crystal  space group  case  functional  remark  result
trigonal MoW4Ta  P-3m1  -  PBEsol  -  resistivity times mean free path, ρλ (along c) 9.143 10⁻¹⁶ Ω m²; Poisson's ratio (Hill average) 0.300; longitudinal speed of sound in a polycrystal 5.222 km/s; transverse speed of sound in a polycrystal 2.793 km/s; elastic Debye temperature 369.5 K
tetragonal AlZn2Ti3  P4/mmm  -  r2SCAN  -  resistivity times mean free path, ρλ (along c) 19.15 10⁻¹⁶ Ω m²
tetragonal ZnPt2Sc  P4/mmm  -  PBEsol  doubtful  resistivity times mean free path, ρλ (along c) 59.49 10⁻¹⁶ Ω m²
tetragonal ZnPdCa4  P4/mmm  -  r2SCAN  -  resistivity times mean free path, ρλ (along c) 16.92 10⁻¹⁶ Ω m²
tetragonal Ni2As  P4/nmm  -  PBEsol  -  resistivity times mean free path, ρλ (along c) 8.801 10⁻¹⁶ Ω m²
tetragonal IrTi2Si3  P4/mmm  using the Ru2IrSi3 cell parameters  r2SCAN  -  resistivity times mean free path, ρλ (along c) 13.73 10⁻¹⁶ Ω m²
tetragonal GaAuCa4  P4/mmm  -  PBEsol  -  resistivity times mean free path, ρλ (along c) 20.94 10⁻¹⁶ Ω m²
tetragonal CoAgB  P4/nmm  using the MgCoB cell parameters  PBEsol  -  resistivity times mean free path, ρλ (along c) 10.28 10⁻¹⁶ Ω m²
V2W2CN  I-4m2  on the lattice of Ti2W2CN  PBEsol  -  resistivity times mean free path, ρλ (along c) 11.77 10⁻¹⁶ Ω m²
tetragonal CuHf3Mg2  P4/mmm  -  r2SCAN  -  resistivity times mean free path, ρλ (along c) 55.19 10⁻¹⁶ Ω m²
trigonal InSnAu2Sb  P3m1  -  r2SCAN  -  resistivity times mean free path, ρλ (along c) 9.562 10⁻¹⁶ Ω m²
rhombohedral Al3PdHf2  R-3m  -  r2SCAN  -  resistivity times mean free path, ρλ (along c) 11.70 10⁻¹⁶ Ω m²
trigonal TiSc2N3  P-3m1  using the Sc2HfN3 cell parameters  r2SCAN  -  resistivity times mean free path, ρλ (along c) 35.31 10⁻¹⁶ Ω m²
tetragonal Ni3PtGe2  P4mm  -  r2SCAN  -  resistivity times mean free path, ρλ (along c) 33.54 10⁻¹⁶ Ω m²
Y2Pt3Cu  R-3m  -  r2SCAN  -  resistivity times mean free path, ρλ (along c) 9.633 10⁻¹⁶ Ω m²
trigonal Li3Ca2  P-3m1  -  r2SCAN  -  resistivity times mean free path, ρλ (along c) 14.63 10⁻¹⁶ Ω m²
hexagonal Au2SbTe  P-6m2  using the Cu2SbTe cell parameters  r2SCAN  -  resistivity times mean free path, ρλ (along c) 8.783 10⁻¹⁶ Ω m²
tetragonal Sn2ZnCa3  P4/mmm  -  PBEsol  -  resistivity times mean free path, ρλ (along c) 46.29 10⁻¹⁶ Ω m²
TiZrGe  I4/mmm  -  r2SCAN  -  resistivity times mean free path, ρλ (along c) 20.16 10⁻¹⁶ Ω m²
hexagonal Al3Ir2Y  P6/mmm  -  PBEsol  -  resistivity times mean free path, ρλ (along c) 7.348 10⁻¹⁶ Ω m²; Poisson's ratio (Hill average) 0.279; longitudinal speed of sound in a polycrystal 5.352 km/s; transverse speed of sound in a polycrystal 2.964 km/s; elastic Debye temperature 383.4 K
tetragonal Mo5Hf  P4/mmm  -  r2SCAN  -  resistivity times mean free path, ρλ (along c) 12.80 10⁻¹⁶ Ω m²
NiAlGe  P4/nmm  -  r2SCAN  -  resistivity times mean free path, ρλ (along c) 19.14 10⁻¹⁶ Ω m²
tetragonal CdAuBaGe2  I-4m2  -  r2SCAN  -  resistivity times mean free path, ρλ (along c) 20.25 10⁻¹⁶ Ω m²
In4SnSb  P4mm  -  PBEsol  -  resistivity times mean free path, ρλ (along c) 14.64 10⁻¹⁶ Ω m²